Simulation summary

amorphous Si3N4 with 4.3 F and 4.3 NH per nm², etch step (*N)3SiF + HF(g) + HF(g) → (*N)2SiF2 + *NH + HF(g) (HF breaking the Si-N back bond, with a second HF as the proton's relay), at the Si that starts bonded to F at 1.58, N at 1.73, N at 1.77 and N at 1.80 Å, whose 1.80 Å bond breaks, 1.16 nm² cell | HSE06-D3(BJ)//r2SCAN+rVV10 (remark: its edge-sharing tetrahedra may be unusually reactive; one patch of a glass that a learned potential made; one site of one small amorphous model; the surface is metastable, as it has a lower form) | calculated thin-slab E_gap incl. surface states after reaction and desorption of any volatile product: 5.05 eV | E_HOMO of the reacted slab (E_vac = 0, any gas product removed): -6.97 eV | lowest unoccupied energy level of the slab relative to vacuum after the reaction step and removal of any gaseous product: -1.92 eV
Pd(111) with one Pd atom 2.3 Å below the surface replaced by C, carbon relaxes away from the ideal site | rev-vdW-DF2 (remark: this method missed its lab check on pure metals) | substitutional incorporation energy (C supplied by gaseous CH₄ minus 2 H₂, displaced Pd going to crystalline Pd): 2.36 eV | segregation energy E_seg with respect to the same type of site at a depth of 4.5 Å (negative if this site is favoured): -0.36 eV
wurtzite Al0.75Sc0.25N with Ca on 4.17% of the cation sites and O on 4.17% of the anion sites, stress-free, one quasi-random Al34Sc12Ca2N46O2 cell | HSE06 (remark: this method missed its lab check) | calculated bandgap (counting any defect levels): 4.44 eV
amorphous InGaZnO4 (cooled at 3 K/ps), Zn atom (bonded to 5 O at 1.97 to 2.28 Å), defect-free, quenched sample 3 | r2SCAN with semicore states (remark: such values missed their lab check; a learned potential made the glass) | QCC C_Q for Zn-67: 18.8 MHz
gas-phase reaction Si(NMe2)3(NEt2) → Si(NMe2)3 + NEt2 | r2SCAN-D4//PBE0-D3(BJ) (remark: not checked against measurements) | BDE at 298 K: 367.1 kJ/mol
initially bare MgO(100), after adsorbing 8.5 HBr per nm², 1.41 nm² cell | r2SCAN+rVV10 (remark: a rebuilt layer, which a real surface needn't reach) | E_VBM − E_vac for the upper half of the slab: -7.82 eV | lowest empty level of the top half of the slab, measured from vacuum: -2.74 eV
an adlayer of atomic Br on Si-terminated hexagonal MoSi2(10-11), 1.07 nm² cell | rev-vdW-DF2 (remark: the surface itself rearranges) | Φ at 7.5 adsorbates per nm²: 5.25 eV | average net Bader charge on each adsorbate at 7.5 nm^-2: -0.55 e | Φ at 8.4 adsorbates per nm²: 5.29 eV | average net Bader charge on each adsorbate at 8.4 nm^-2: -0.56 e
gas-phase dissociative electron attachment e⁻ + SiMe(OMe)3 → SiMe(OMe)2⁻ + OCH3 | r2SCAN-D4//ωB97X-D3(BJ) (remark: not checked against measurements) | thermodynamic threshold (T = 0 K): 3.95 eV
metal-ferroelectric-metal stack of (001)-oriented P4mm PbTiO₃ and Ir(001) electrodes at zero bias, 17 cation planes thick, ending in PbO, fcc Ir strained to fit the film, abrupt single-domain model | PBEsol with a finer k-mesh on r2SCAN+rVV10 geometries (remark: the same calculation in r2SCAN+rVV10 missed its lab check; includes any change in the interface's bonding) | change in electron Schottky barrier height on polarization reversal (P away from minus toward the electrode): -0.20 eV
HF₂⁻-induced splitting of Si(OH)₃-OSiH₃ (SiO₂ model cluster) at its Si–O bond under aqueous conditions, plus 3 explicit H2O, etchant conc. 1 M, proceeding associatively | r2SCAN-D4/SMD//B3LYP-D4 (remark: this method missed its lab check) | Gibbs free energy of the reactant complex relative to the separated reactants at 25 °C: 1.5 kJ/mol | Gibbs free energy of the first transition state (Si-F bond formation and H transfer) relative to the separated reactants at 25 °C: 34.6 kJ/mol | ΔG of the adduct intermediate with respect to the separate reactants at 25 °C: 24.8 kJ/mol | ΔG(separated reactants → TS2) for Si–O bond cleavage with transfer of hydrogen at 25 °C: 34.9 kJ/mol | Gibbs energy ΔG of the post-reactive complex relative to the reactants at infinite separation (25 °C): -4.6 kJ/mol
the gas-phase reaction Ni(dmamp)2 + NH3 → Ni(NH2)(dmamp) + Hdmamp, dmamp: 1-dimethylamino-2-methyl-2-propoxo | transition-state theory on r2SCAN-D4//PBE0-D3(BJ) (remark: not checked against measurements; the saddle lies below the separated products; a ground state's spin is unsure; the program warned about an electronic state; the products need a change of spin; the barrier from the reactants' complex may be much higher) | log10 of the pseudo-first-order rate coefficient (s⁻¹) at 200 °C under 100 Pa of the co-reactant: -6.4 | log10 of the pseudo-first-order rate coefficient (s⁻¹) at 300 °C under 100 Pa of the co-reactant: -4.8 | log10 of the pseudo-first-order rate coefficient (s⁻¹) at 400 °C under 100 Pa of the co-reactant: -3.7
aqueous conversion of [Co(C2O4)(H2O)4]⁺ (octahedral, singlet, ligand bound by 2 carboxyl O) to [Co(C2HO4)(OH)(H2O)3]⁺ (octahedral, quintet, ligand bound by 2 carboxyl O, protonated at carboxyl O), balanced by liquid water; ligand, in any protonation state: oxalate | LC-ωPBE-D3(BJ)/SMD//B3LYP-D4 with no outer waters (remark: not checked against measurements) | standard free energy change ΔG° at 25 °C: 47.8 kJ/mol
CH₄ adsorbed on the Co(0001) surface | rev-vdW-DF2 | change in zero-point energy upon adsorption: 0.02 eV | Bader charge on the adsorbate (net): -0.02 e | adsorbate-induced work function change, one adsorbate per 0.85 nm²: -0.11 eV | highest adsorbate normal-mode frequency (harmonic approximation): 3051 1/cm
planar-constrained hexagonal h-Al₀.₇₅Sc₀.₂₅N with 12.5% of the cations replaced by La, unstressed, disorder represented by a single Al₃₀Sc₁₂La₆N₄₈ quasirandom cell | r2SCAN+rVV10 | effective coordination number of N: 4.0 | mean bond distance of N to its bonded neighbours: 2.023 Å
vacancy-compensated Ni-doped HfO₂ in the antipolar Pbca structure, 6.25% Ni on cation sites, 3.12% V_O on O sites, unstressed, disorder represented by a single Hf₃₀Ni₂O₆₂ quasirandom cell | GGA-PBEsol (remark: not checked against measurements) | E − E_Pca2_1: -8.0 meV per formula unit
O vacancy with added 2 F near the interface of Si4O5N2 on Si(001), 0.3 Å deep in a-Si₄O₅N₂, measured from interface 1 | r²SCAN (remark: one site in one model; not checked against measurements) | binding energy (positive if bound) relative to 2 separate atoms of interstitial F 4.7 Å into the amorphous Si4O5N2 (Fermi level at the VBM of Si): 3.17 eV | binding energy (positive if bound) relative to 2 separate atoms of interstitial F 4.7 Å into the amorphous Si4O5N2 (Fermi level at mid-gap of Si): 2.41 eV | binding energy (positive if bound) relative to 2 separate atoms of interstitial F 4.7 Å into the amorphous Si4O5N2 (Fermi level at the CBM of Si): 1.65 eV
78° asymmetrical (5 1 3)/(-5 2 1) grain boundary of NiSi (MnP structure) | r2SCAN + Landauer transport (remark: this method missed its lab check on pure metals' clean boundaries) | RA: 1.58 fΩ m² | average reflection probability R for electrons incident from the (5 1 3) grain: 49.8 % | average reflection probability R for electrons incident from the (-5 2 1) grain: 48.7 % | areal Landauer conductance: 0.3117 ×10¹⁵ S/m²
product complex for the gas-phase ligand-exchange reaction NbCl₅ + Zn(C₂H₅)₂ → Nb(C₂H₅)Cl₄ + Zn(C₂H₅)Cl, 2S+1 = 1 | r2SCAN-D4//ωB97X-D3(BJ) (remark: not checked against measurements) | H_rel (298 K, separated reactants as zero): -104.6 kJ/mol
amorphous multicomponent oxide with In, Ga and Zn cations in a mole ratio of 5:1:3, O atom (neighbours In at 2.16 Å (which has 4 O), In at 2.17 Å (5 O), In at 2.23 Å (6 O), In at 2.23 Å (6 O); 3.74 Å from the defect) at an O vacancy (charge +1; the missing O was bonded to 4 In; nearest metals In at 2.0 Å, In at 2.3 Å, In at 2.4 Å, In at 2.6 Å and In at 3.7 Å) | LAK on r2SCAN geometries (remark: a learned potential made the glass; it may ionize in a larger cell; this form is never the stable one in HSE06) | l = 0 component of the spin population in the atom's PAW augmentation sphere: 0.004 electrons | p-projected spin density integrated over the atomic PAW sphere: 0.045 electrons
a shorted capacitor of polar (Pca21) Hf0.5Zr0.5O2 (111) between Ru(0001) electrodes, 6 cation planes thick, ordered alloy, hcp Ru strained to fit the film, abrupt single-domain model, polarization counted from cubic fluorite, polarized from bottom to top, with one added O atom just above cation plane 5 from the bottom (by its place in the cubic fluorite), one per 45 Å², neutral cell | PBEsol with a finer k-mesh on r2SCAN+rVV10 geometries (remark: not checked against measurements) | formation energy of the added O (relative to O2 at 0 K, uncorrected): 1.14 eV
Si(100)-(2×1), with one OH and one H on each dimer, and every OH on the same side of the row, reaction O-H* + MgCp2 → O-Mg(C5H5)* + CpH (first ligand exchange), 1.18 nm² cell | rev-vdW-DF2//r2SCAN+rVV10 (remark: not checked against measurements) | reaction energy with reactants and products at infinite separation: -0.87 eV | reaction energy ΔE_r before product desorption, referenced to the separated reactants: -0.93 eV | gaseous product desorption energy: 0.06 eV
monoclinic ZrO₂(-111), hydroxylated (4.5 bridging OH per nm²), reaction O-H* + HfCpCl3 → O-Hf(C5H5)Cl2* + HCl (HfCpCl3 = trichloro(cyclopentadienyl)hafnium), 1.33 nm² surface unit cell, gas-phase pressure of 10 Pa | transition-state theory on ωB97M-V//r2SCAN+rVV10 (remark: r2SCAN+rVV10 missed its lab check on sticking probabilities; a higher saddle may lie on the way; an unconfirmed saddle; an upper limit; includes a rearrangement of the surface; with estimated vibrations) | log10(k/s⁻¹) from the adsorbed state at 250 °C: -3.7
conversion of adsorbed CH₃NC(CH₃)O and adsorbed oxygen into adsorbed CH₃C(O)NCH₂ and adsorbed OH on Rh(111) | RPBE//rev-vdW-DF2 (remark: not checked against measurements) | reaction energy at infinite separation of the adsorbed species: 0.43 eV
complexation equilibrium [Sr(H₂O)₉]²⁺ + C₆H₄O₂²⁻ ⇌ [Sr(C₆H₄O₂)(H₂O)₆] + 3 H₂O in water, ligand, in any protonation state: catecholate | PBE0-D3(BJ)/SMD//B3LYP-D4 with 12 explicit outer waters (remark: the same calculation in ωB97M-V/SMD missed its lab check; the method's mean absolute error on like measurements is 2.2 log units) | log K for binding at 25 °C: 9.6
rocksalt yttrium antimonide (Fm-3m, cubic), r2SCAN-relaxed structure | GGA-PBEsol (remark: without dispersion, so weakly bound layers or chains may lie too far apart) | specific Sharvin conductance, (001) plane: 0.130 ×10¹⁵ S/m² | specific Sharvin conductance, (110) plane: 0.134 ×10¹⁵ S/m² | specific Sharvin conductance, (111) plane: 0.137 ×10¹⁵ S/m²
Ga₂O₃ in the amorphous phase, O atom (bonded to 4 Ga at 1.87 to 2.32 Å), quenched sample no. 1, free of defects | LAK on r2SCAN geometries (remark: such values missed their lab check; a learned potential made the glass; the sign means little, as η is near 1) | ¹⁷O quadrupole coupling C_Q (eQV_zz/h): -2.11 MHz
gas-phase dissociation TiCp(NH2) → TiCp + NH2 | B2GP-PLYP-D3(BJ)//ωB97X-D3(BJ) (remark: not checked against measurements; a ground state's spin is unsure) | 0 K bond dissociation energy: 4.25 eV
amorphous multicomponent oxide with In, Ga and Zn cations in a mole ratio of 2:1:1, O atom (bonded to 4 In; 3.60 Å from the defect) at interstitial H (charge +1; as a hydroxyl; nearest metals Zn at 2.5 Å, In at 2.5 Å, In at 2.6 Å, Ga at 2.7 Å and In at 3.1 Å) | r²SCAN (remark: such values missed their lab check; a learned potential made the glass; the sign means little, as η is near 1) | ¹⁷O quadrupole coupling C_Q (eQV_zz/h): -2.42 MHz | EFG asymmetry parameter η: 0.95
gas-phase reaction RhHBr2 → RhBr + HBr | r2SCAN-D4//PBE0-D3(BJ) (remark: not checked against measurements; a ground state's spin is unsure; spin-orbit coupling is treated only roughly; the program warned about an electronic state) | reaction enthalpy at 298 K: 159.5 kJ/mol
c-Ge (Fd-3m) containing 1.4×10²¹ Ga atoms per cm³ on lattice sites (3.12 at.%), periodically doped with neutral impurities, r2SCAN cell parameters from before doping, excluding SOC, CB edge read at the L point | TASK on r2SCAN geometries (remark: the same calculation in HSE06 missed its lab check) | optical band gap widening: 0.927 eV | optical (conductivity) effective mass of holes: 0.296 m0 | unscreened Drude plasma energy: 2.52 eV
SiC (silicon carbide) (F-43m, cubic), H interstitial at the (111) intrinsic stacking fault, q = +1 | r2SCAN (VASP) | hydrogen Bader net charge at the most energetically favourable site within the fault: 0.1 e | minimum H–C separation for the most stable site within the fault: 1.112 Å | Q_Bader(H), far from the fault: 0.1 e | minimum H–C distance far from the fault plane: 1.113 Å
single Ta atom on free-standing monolayer 1H-WSe₂ with a V_WSe6 vacancy complex (one W and its six Se neighbours missing), initial adsorption site, periodic layer of 74 atoms per supercell | r2SCAN+rVV10 | ε_HOMO relative to E_vac on the atom's side: -5.19 eV | LUMO energy relative to the vacuum level on the atom's side: -5.10 eV